DFT results

KAlTe2 in I4/mcm, (100) surface / DFT (r2SCAN) / surface energy σ 0.20 J/m²
Pb27Ti2TaO33 in P1 / r2SCAN+rVV10 / shear modulus G 21 GPa / elastic modulus (E) 55 GPa
orthorhombic SrInBi in Pnma / r2SCAN+rVV10 / elongation ratio of the Wulff shape 1 / flatness of the Wulff polyhedron 1.12 / relative area of the most exposed facet family in the Wulff construction 39 % / average surface energy γ$_{avg}$ of the Wulff particle 0.575 J/m² / E$_{form}$ (5 nm NP) -0.558 eV/atom / equilibrium crystal shape (ECS) sphericity Ψ 0.93
monoclinic Sr$_3$B$_2$S$_6$ in C2/c / DFT (r2SCAN) / volumetric mass density 3.07 g/cm³ / decomposition energy (negative if stable) -17 meV per atom / cohesive energy E$_c$ 4.84 eV/atom
orthorhombic TlP$_5$ (thallium pentaphosphide) in Pmc2$_1$ / DFT (r2SCAN) / theoretical minimum vertical gap between the valence and conduction bands 1.49 eV
orthorhombic AlTeI in Pnnm / hybrid DFT (HSE06) / theoretical minimum vertical gap between the valence and conduction bands 3.11 eV / theoretical band gap with SOC 2.93 eV / volumetric mass density 3.62 g/cm³ / decomposition energy (negative if stable) -19 meV per atom
alpha-zirconium in P6$_3$/mmc / DFT (PBEsol) / average surface energy γ$_{avg}$ of the Wulff particle 1.812 J/m² / relative area of the most exposed facet family in the Wulff construction 43 % / flatness of the Wulff polyhedron 1 / elongation ratio of the Wulff shape 1.05 / equilibrium crystal shape (ECS) sphericity Ψ 0.98 / E$_{form}$ (5 nm NP) 0.312 eV/atom [measured: mean surface energy 1.9 J/m² (α (hcp))]
hexagonal YRh$_3$B$_2$ in P6/mmm / r2SCAN+rVV10 / magnetization M 0.00 μB/atom
Al2SbAs in P-4m2 / r2SCAN+rVV10 / shear modulus G 38 GPa / elastic modulus (E) 95 GPa
monoclinic In$_{17}$Al$_{18}$BP$_{36}$ in Pm / r2SCANh / ΔE$_f$ -0.55 eV/atom
monoclinic LiNb$_{18}$Ga$_{11}$ in C2 / DFT (r2SCAN) / theoretical E$_g$ 0.00 eV
orthorhombic SrMg$_2$O$_3$ in Immm / DD-r2SCANH with spin-orbit coupling / theoretical E$_g$ 6.62 eV
GdRh3 in Pm-3m / DFT (r2SCAN) / mean atomic volume 16.4 Å3/atom
monoclinic SiTeS in C2/m / r2SCAN+rVV10 / volumetric mass density 3.48 g/cm³ / decomposition energy (negative if stable) 40 meV per atom / cohesive energy E$_c$ 3.84 eV/atom
rhombohedral ordered Hf$_{0.5}$Zr$_{1.5}$C in R-3m / DFT (r2SCAN) / volumetric mass density 7.72 g/cm³ / cohesive energy E$_c$ 7.17 eV/atom / density of states at the Fermi level 0.534 per eV per atom
(100)-oriented tetragonal LaY$_7$V$_8$O$_{32}$ surface in I-4 / DFT (r2SCAN) / surface energy σ 1.37 J/m²